DFT results

Zr$_3$CuAu$_2$Ga$_3$Sn$_3$ in #2 (-3% equibiaxial strain in (010)) was studied in PBEsol, where its lowest Γ-point phonon frequency excluding acoustic modes (imaginary reported as negative) equals 40.32 cm-1.
Within r²SCAN, Sr$_2$AsI in #166 ([1$\bar{1}$00] axis strained uniaxially by +1.5%) is found to have a lowest Γ-point phonon frequency excluding acoustic modes (imaginary reported as negative) of 55.23 cm-1.
In$_2$Ga$_3$As$_4$Sb in #160 (in the In$_2$Ga$_3$P$_4$Sb lattice) was studied in PBEsol, where its lowest Γ-point phonon frequency excluding acoustic modes (imaginary reported as negative) equals 29.62 cm-1.
Within PBEsol, CdHg$_3$Te$_4$ in #115 is found to have a lowest Γ-point phonon frequency excluding acoustic modes (imaginary reported as negative) of 19.82 cm-1.
BaCdF$_4$ in #63 (in the BaMgF$_4$ lattice) was studied in PBEsol, where its lowest Γ-point phonon frequency excluding acoustic modes (imaginary reported as negative) equals -121.1 cm-1, its direction-averaged optical dielectric constant equals 2.821 and its polarization-averaged long-wavelength refractive index equals 1.680.
W$_2$Pt in #140 (in the W$_2$Co lattice) was studied in MACE-MPA-0 (machine-learned potential), where its lowest Γ-point phonon frequency excluding acoustic modes (imaginary reported as negative) equals 57.63 cm-1.
γ-H4NBr in P4/nmm was studied in LDA, where its lowest Γ-point phonon frequency excluding acoustic modes (imaginary reported as negative) equals 75.49 cm-1.
Within r²SCAN, Al$_6$P$_5$As in #156 is found to have a lowest Γ-point phonon frequency excluding acoustic modes (imaginary reported as negative) of 60.20 cm-1, a Tr(κ$_L$)/3 at 300 K of 59.14 W m⁻¹ K⁻¹, a phonon thermal conductivity κ$_{ph}$ in the plane normal to c at 300 K of 72.40 W m⁻¹ K⁻¹ and a κ$_l$,avg (300 K, no isotope scattering) of 59.14 W m⁻¹ K⁻¹.